DFT results

1. a-In–Ga–Zn–O with cation ratio In:Ga:Zn = 1:1:4, Zn atom (neighbours O at 1.93, 1.97 and 2.00 Å; H at 1.65 Å; nearest metal Zn at 2.94 Å; 1.65 Å from the defect) at an O vacancy holding one H (charge -1; as H on metal; the missing O was bonded to 4 Zn; nearest metals Zn at 1.9 Å, Zn at 2.1 Å, Zn at 2.1 Å, Zn at 2.8 Å and Zn at 3.0 Å): HSE06 on r²SCAN geometries (remark: such values missed their lab check; a learned potential made the glass; it may ionize in a larger cell; metals trap two of the electrons, and in HSE06 such forms are almost never as stable as charge +1) electric quadrupole interaction constant C_Q(⁶⁷Zn) -10.9 MHz, asymmetry parameter η of the electric field gradient tensor 0.50